We ran r2SCAN on orthorhombic Fe2Ni5Pt (space group Pbam, No. 55) and found that its volume is 11.6 A^3/atom.

When monoclinic InNZr4 (space group P2/m, No. 10) is calculated with r2SCAN, the lattice parameter along the a axis is 5.484 Å, the b-axis lattice constant is 3.276 Å and the c is 13.23 Å.

We ran HISS on a zinc substitutional on palladium (next to 7 Mg, 6 Pd and 1 Sn) in monoclinic Mg5Pd6Sn (space group P2/m, No. 10) (1 in 12) and found that its average DOS within approximately ±0.4 eV of the Fermi level is 0.278 states/eV per atom.

We ran PBEsol on a (100)-oriented beta-lanthanum disulphide surface (4.0 Å film) and found that its E_vac − E_VBM is 6.03 eV.

We ran r2SCAN on a platinum substitutional on iridium in trigonal Ir2O6Sr (space group P-31m, No. 162) (1 in 6) (remark: doubtful: two programs disagree under PBEsol) and found that its total magnetization of the cell is 3.007 μ_B.

We ran SevenNet-l3i5 (machine-learned potential) on a (010)-oriented monoclinic CaF6Mn surface (space group C2/m, No. 12) (8.6 Å film) and found that its specific surface energy is 0.60 J/m^2.

We ran HSE06 on a (110)-oriented cubic AgCuLaY surface (space group F-43m, No. 216) (5.1 Å film) (remark: doubtful: it includes the strain energy of another functional's geometry) and found that its specific surface energy is 0.88 J/m^2.

We ran PET-OMat-S (machine-learned potential) on tetragonal Ni8Sb (space group I4/mmm, No. 139) and found that its formation enthalpy is -0.03 eV atom⁻¹.

When a lanthanum substitutional on barium (next to 3 O) in monoclinic Ba6IrO2 (space group C2/m, No. 12) (1 in 18) is calculated with PBEsol, the substitution energy E_sub is -0.59 eV.

We ran LDA on a hydrogen substitutional on oxygen in reidite (zirconium orthosilicate) (1 in 16) (remark: doubtful: it includes the strain energy of another functional's geometry) and found that its substitution energy E_sub is 6.46 eV.

We ran r²SCAN+rVV10 on tetragonal CS3Sc4 (space group I4/mmm, No. 139) and found that its average DOS within approximately ±0.4 eV of the Fermi level is 0.333 states/eV per atom.

When tetragonal copper(II) oxide (space group P4_2/mmc, No. 131) is calculated with r²SCAN+D3(BJ) (remark: doubtful: a missing or small moment may come from starting with too little spin, or none), the average DOS within approximately ±0.4 eV of the Fermi level is 0.566 states/eV per atom.

When tetragonal CaLa4Te5 (space group I4/mmm, No. 139) is calculated with PET-MAD-S 1.6 (machine-learned potential), the Hill shear modulus is 21.92 GPa, the modulus of elasticity (Hill average) is 57.81 GPa, the c11 is 87.83 GPa, the c12 is 64.71 GPa, the c13 is 16.33 GPa and the c33 is 109.7 GPa.

When a strontium substitutional on barium in tetragonal Ba2CoO7Si2 (space group P-42_1m, No. 113) (12.5% Sr) is calculated with DSH, the computed largest spacing between adjacent energy levels near the Fermi level is 6.916 eV, the computed occupied-unoccupied gap is 6.916 eV, the total magnetization of the cell is 12 μ_B and the largest on-site spin moment is 2.745 μ_B.

We ran r²SCAN+rVV10 on a sheet of In3Ga3SSe5 (remark: doubtful) and found that its electron affinity χ is 4.16 eV.

We ran BEEF-vdW on HfZrTiS3Se3 (space group Cm) and found that its formation energy referenced to the Cm phases of HfZr2S3Se3 and HfTi2S3Se3 is 6.926 meV per atom.

We ran r2SCAN on a neutral Nb vacancy in TiNbCo6 (space group Fm-3m) (32-atom cell) and found that its average DOS within approximately ±0.4 eV of the Fermi level is 0.774 states/eV per atom, its spin polarization near the Fermi level is -83.71 %, its total magnetization of the cell is 22.94 μ_B and its largest on-site spin moment is 1.501 μ_B.

When tetragonal CCoTS (space group I-42m, No. 121) is calculated with r2SCAN, the computed largest spacing between adjacent energy levels near the Fermi level is 0.394 eV and the computed occupied-unoccupied gap is 0.394 eV.

When a (11-20)-oriented rhombohedral Ba2NiRh surface (space group R3m, No. 160) (4.2 Å film) is calculated with r2SCAN, the vacuum work function is 2.30 eV.

When a (110)-oriented tetragonal CoTi3Zn2 surface (space group P4/mmm, No. 123) (8.5 Å film) is calculated with PBEsol, the specific surface energy is 2.00 J/m^2.

When the (11-20) surface of Ti2PBi (space group P63/mmc) (9.1 Å film) is calculated with HSE06, the computed VBM–CBM gap is 0.00 eV.

We ran MACE-MPA-0+D3(BJ) (machine-learned potential) on a tin substitutional on titanium in 1T-titanium(IV) sulfide (1 in 9) and found that its substitution energy E_sub is 3.28 eV.

We ran PBEsol on a (11-20)-oriented rhombohedral Al3HfPd4 surface (space group R-3m, No. 166) (11.0 Å film) and found that its vacuum work function is 4.48 eV.

We ran rVV10 on a two-dimensional (2D) nanosheet of monoclinic MnPt2Se6 (space group C2/m, No. 12) (1 layer) and found that its magnetic moment is 0.33 μ_B/atom.

When Sr2Ca3Ir2 (space group P-1) is calculated with LDA, the average DOS within approximately ±0.4 eV of the Fermi level is 0.476 states/eV per atom.

We ran r2SCAN on a (111)-oriented cubic Ga2Mg6N surface (space group Fm-3m, No. 225) (5.0 Å film) and found that its specific surface energy is 0.74 J/m^2.

When a neutral zinc interstitial in cubic SSe3Zn4 (space group P-43m, No. 215) (32-atom cell, from the pure elements) is calculated with PBEsol, the defect formation energy is 3.02 eV.

We ran PBEsol on cubic AsN3Zr4 (space group Pm-3m, No. 221) and found that its average DOS within approximately ±0.4 eV of the Fermi level is 0.395 states/eV per atom, its Hill shear modulus is 117.8 GPa, its modulus of elasticity (Hill average) is 296.4 GPa, its maximum zone-centre phonon frequency ω_max of the modelled cell is 441.8 1/cm, its ν (Hill average) is 0.258 and its longitudinal acoustic velocity (polycrystalline average) is 7.104 km/s.

When a (001) film of CoPt (about 7 Å thick, with Rh for the outermost Pt) is calculated with optPBE-vdW (remark: doubtful), the average DOS within approximately ±0.2 eV of the Fermi level is 1.578 states/eV per atom.

We ran PBEsol on Zr2PdZn2 (space group P4/mbm) and found that its average DOS within approximately ±0.2 eV of the Fermi level is 0.775 states/eV per atom.

We ran BEEF-vdW on a gallium substitutional on indium in cubic InNb3 (space group Pm-3n, No. 223) (1 in 8) and found that its average DOS within approximately ±0.4 eV of the Fermi level is 1.310 states/eV per atom.

When a neutral missing potassium atom in monoclinic potassium tantalum oxide (space group C2/m, No. 12) (30-atom cell, from the pure elements) is calculated with MACE-MPA-0 (machine-learned potential), the defect formation energy is 2.24 eV.